Ru solute at a Σ17 [001](410) symmetric tilt GB in fcc Cu, one solute atom per 0.79 nm²
functional: PBEsol
remark: only its sign in r2SCAN was checked against measurements
Rice-Wang ΔW_sep per solute, most favorable free-surface site on either side of the fracture (< 0 embrittling): 0.18 eV

Ar at the Σ7 (21-30)[0001] symmetric tilt grain boundary in hcp Ru, one solute atom per 0.61 nm²
functional: r²SCAN
remark: only its sign was checked against measurements; the host has moments that may be an artifact
change in ideal work of separation per segregant atom, Rice-Wang thermodynamic model, segregant remaining at its as-fractured site (negative if embrittling): -4.81 eV
ΔW_sep (solute at its as-cleaved surface site): -1.26 J m⁻²